We ran DFT (LDA) on Pt₆GeGaSi (P6̄) (remark: doubtful: it includes the strain energy of another functional's geometry) and found that its Pt₆GeSi₂–Pt₆GeGa₂ mixing energy (P6̄ endmembers as reference) is -15.77 meV per atom.